DFT results

clean Ge0.875Sn0.125(001)-(2×1) strained to Ge (−1.9%), reaction SiH3CH3(g) → SiH2CH3* + H* (dissociative adsorption) at the two atoms of one dimer (bare Ge and bare Ge), lateral cell area of 2.56 nm² | r²SCAN+rVV10 (remark: one random arrangement of the alloy) | zero-point vibrational contribution to the activation energy out of the adsorbed precursor state -0.04 eV | zero-point energy correction to the transition-state energy relative to the separated reactants -0.02 eV | change in the pre-reaction adsorption energy on including ZPE 0.02 eV | zero-point energy correction to the reaction energy from the separated reactants to the product 0.02 eV
(0001) face of β-Si3N4 bearing 6.0 NH2 and 6.0 NH per 100 Å², reaction Al-N-H* + AlCl3 → Al-N-AlCl2* + HCl (next cycle's ligand exchange; following N-H* + AlMe3 → N-AlMe2* + CH4 and then N-AlMe2* + NH3 → N-AlMe(NH2)* + CH4 and then N-AlMe(NH2)* + NH3 → N-Al(NH2)2* + CH4; the grafted Al is bonded to one N and two NH2 of the surface), lateral cell size 1.50 nm² | r²SCAN+rVV10 | ZPVE correction to ΔE‡ referenced to the adsorbed reactants -0.10 eV | zero-point energy correction to the transition-state energy relative to the separated reactants -0.07 eV | vibrational zero-point contribution to the adsorption energy ΔE_ads in the pre-reaction complex 0.03 eV | change in zero-point energy from isolated reactants to isolated products -0.11 eV
clean (110) surface of InAs, etch step (*As)2(*AsH)InF → the surface without it + InF(g) (InF leaving; once the site has reacted with 1 HF), A = 1.57 nm² per surface cell | r²SCAN+rVV10 (remark: it's only for a move to another site; the saddle may be that of another motion) | ZPE(TS) − ZPE(IS) -0.05 eV
hydroxylated (010) surface of β-Ga2O3 with terminal and bridging OH densities of 5.8 and 5.8 nm⁻², respectively, reaction O-Sn(OMe)3* + H2O → O-Sn(OH)(OMe)2* + MeOH (co-reactant's ligand exchange; following O-H* + Sn(OMe)4 → O-Sn(OMe)3* + MeOH; the grafted Sn is bonded to two O and one OH of the surface), lateral cell area of 1.37 nm² | r²SCAN+rVV10 | zero-point vibrational contribution to the activation energy out of the adsorbed precursor state -0.08 eV | zero-point energy correction to the transition-state energy relative to the separated reactants 0.02 eV | change in the pre-reaction adsorption energy on including ZPE 0.11 eV | zero-point vibrational energy (ZPVE) correction to the reaction energy between separated reactants and separated products 0.06 eV
bare GaP(110), reaction Te(C2H5)2(g) → TeC2H5* + C2H5* (dissociative adsorption; TeC2H5 goes to the Ga atom and C2H5 to the P atom) at two bonded surface atoms (bare Ga and bare P), lateral cell size 1.25 nm² | r²SCAN+rVV10 | ZPVE correction to ΔE‡ referenced to the adsorbed reactants -0.07 eV | zero-point energy correction to the transition-state energy relative to the separated reactants -0.05 eV | vibrational zero-point contribution to the adsorption energy ΔE_ads in the pre-reaction complex 0.02 eV | zero-point correction to the reaction energy from the separated reactants to the product 0.02 eV
clean Si(001)-2×1, strained by +1.5% in its plane, reaction C (second layer) + Si (top layer) → C (top layer) + Si (second layer) (direct exchange between the top two layers; the two bonded atoms swap places directly, with no adatom or vacancy to help), 2.44 nm² cell | r²SCAN+rVV10 (remark: the reference surface relaxed to a lower form) | E_ZPE(TS) − E_ZPE(initial state) -0.02 eV
β-ZrF4 (100) surface, ligand transfer F* + SiCl4 → Cl* + SiFCl3, which hands Cl to a top Zr atom (originally bonded to 6 F; already with 1 Cl in place of as many F), A = 1.54 nm² per surface cell | r²SCAN+rVV10 | ZPE correction to Ea (from the adsorbed state) 0.00 eV | zero-point energy correction to the transition-state energy, relative to the separated reactants 0.02 eV | ZPE contribution to the adsorption energy of the unreacted adsorbed state 0.02 eV | zero-point vibrational energy correction to the overall reaction energy, separated reactants to separated products 0.02 eV
hydroxylated monoclinic-phase HfO2 (-111), OH site density 2.3 per nm² terminal plus 2.3 per nm² bridging, reaction Ni(CO)4 → Ni(CO)3* + CO (neutral ligand's displacement), lateral cell area of 1.31 nm² | r²SCAN+rVV10 | zero-point vibrational contribution to the activation energy out of the adsorbed precursor state -0.06 eV | zero-point energy correction to the transition-state energy relative to the separated reactants -0.03 eV | change in the pre-reaction adsorption energy on including ZPE 0.03 eV | zero-point vibrational energy (ZPVE) correction to the reaction energy between separated reactants and separated products -0.06 eV
amorphous SiO2 with 4.1 OH per nm², reaction O-H* + O-Mn(iPr-amd)* → (O)2Mn* + HiPr-amd (later ligand exchange; following O-H* + Mn(iPr-amd)2 → O-Mn(iPr-amd)* + HiPr-amd; the grafted Mn is bonded to one O and one OH of the surface; iPr-amd = N,N'-diisopropylacetamidinato), 1.45 nm² cell | r²SCAN+rVV10 (remark: one patch of a glass that a learned potential made) | E_ZPE(TS) − E_ZPE(initial state) -0.10 eV
otherwise H-covered 2×1 surface of diamond(001), reaction Br* + H* → HBr(g) (recombinative desorption) at the two atoms of one dimer (C-Br and C-H), lateral cell area of 1.01 nm² | r²SCAN+rVV10 (remark: the saddle covers only part of the step; the saddle may be that of another motion; the surface rearranged as it relaxed) | E_ZPE(TS) − E_ZPE(initial state) -0.17 eV
otherwise clean AlAs(110) surface, reaction AsH2C(CH3)3(g) + CH3* → AsHC(CH3)3* + CH4(g) (exchange with a surface group; the molecule's H atom bonds to the surface group's C atom, and the rest of the molecule stays on the surface) at a surface Al atom, H bonded to a neighbouring As, A = 1.36 nm² per cell | r²SCAN+rVV10 | zero-point vibrational contribution to the activation energy out of the adsorbed precursor state -0.07 eV | zero-point energy correction to the transition-state energy relative to the separated reactants -0.05 eV | change in the pre-reaction adsorption energy on including ZPE 0.02 eV | zero-point vibrational energy (ZPVE) correction to the reaction energy between separated reactants and separated products 0.04 eV
Si(111) surface with each topmost Si atom bonded to one H atom, etch step (*Si)SiI3 + HF(g) → *SiH + SiI3F(g) (HF breaking the last Si-Si back bond), 1.15 nm² slab model | r²SCAN+rVV10 | barrier ZPE correction (referenced to the adsorbed initial state) -0.13 eV | ZPE correction to the transition-state energy relative to the separated reactants -0.09 eV | ZPE(adsorbed reactant state) − ZPE(separated reactants) 0.04 eV | zero-point contribution to ΔE_rxn from separated reactants to separated products 0.02 eV
LiF(100), ligand transfer F* + B(NMe2)3 → NMe2* + BF(NMe2)2, which hands NMe2 to a top Li atom (originally bonded to 5 F), A = 1.18 nm² per surface cell | r²SCAN+rVV10 (remark: the saddle may be that of another motion) | ZPE correction to Ea (from the adsorbed state) -0.02 eV | zero-point energy correction to the transition-state energy, relative to the separated reactants -0.02 eV
Si0.5Ge0.5(100), with OH on each dimer's Si and H on its Ge, on alternate sides of the row, reaction O-H* + Si2Cl6 → O-Si(SiCl3)Cl2* + HCl (first ligand exchange; SiCl3 = trichlorosilyl), 1.22 nm² cell | r²SCAN+rVV10 (remark: one random arrangement of the alloy) | zero-point vibrational contribution to the activation energy out of the adsorbed precursor state -0.05 eV | zero-point energy correction to the transition-state energy relative to the separated reactants -0.03 eV | change in the pre-reaction adsorption energy on including ZPE 0.03 eV | zero-point vibrational energy (ZPVE) correction to the reaction energy between separated reactants and separated products -0.10 eV
otherwise pristine InP(001)-2×4 in the mixed-dimer model, reaction H2(g) + Cl* → H* + HCl(g) (exchange with a surface group; the molecule's H atom bonds to the surface group's Cl atom, and the rest of the molecule stays on the surface) at a surface In atom, H bonded to a neighbouring P, A = 2.77 nm² per cell | r²SCAN+rVV10 | zero-point vibrational contribution to the activation energy out of the adsorbed precursor state -0.01 eV | zero-point energy correction to the transition-state energy relative to the separated reactants 0.05 eV | change in the pre-reaction adsorption energy on including ZPE 0.06 eV | zero-point vibrational energy (ZPVE) correction to the reaction energy between separated reactants and separated products 0.04 eV
hydroxylated Al2O3(0001) of the α phase, with 15.3 bridging OH groups per nm², reaction O-H* + Mg(EtCp)2 → O-Mg(EtCp)* + EtCpH (first ligand exchange), lateral cell size 1.37 nm² | r²SCAN+rVV10 | ZPVE correction to ΔE‡ referenced to the adsorbed reactants -0.14 eV | zero-point energy correction to the transition-state energy relative to the separated reactants -0.01 eV | change in zero-point energy from isolated reactants to isolated products -0.03 eV